First-principles data

PdCuSb4 [#123]
functional: DFT-HSE06
density of states within about 0.2 eV of the Fermi energy: 0.346 states/eV per atom

La2CrCu3P4 [#115], using the La2CrIr3P4 cell parameters
functional: optB88-vdW
remark: doubtful
density of states within about 0.2 eV of the Fermi energy: 0.370 states/eV per atom

Ba3Ag3AuIn2 [#8], -0.5% (100) biaxial strain
functional: MVS
density of states within about 0.2 eV of the Fermi energy: 0.666 states/eV per atom

Cs3In3P2 [R-3m], on the lattice of Cs3Ag3P2
functional: DFT-HSE06
density of states within about 0.2 eV of the Fermi energy: 0.707 states/eV per atom

Fe4ZnGaN2 [#187]
functional: MS0
density of states within about 0.2 eV of the Fermi energy: 0.384 states/eV per atom
spin polarisation near the Fermi level: -14.13 %
largest local spin magnetic moment μ_spin: 2.543 μB

Lu2GeO2 [I4/mmm]
functional: DFT-PBEsol
density of states within about 0.2 eV of the Fermi energy: 0.372 states/eV per atom

Cr3B4 [#71], pressure: 8 GPa
functional: rSCAN
density of states within about 0.2 eV of the Fermi energy: 0.585 states/eV per atom

Nb6NiPt [#200]
functional: r²SCAN+rVV10
density of states within about 0.2 eV of the Fermi energy: 1.090 states/eV per atom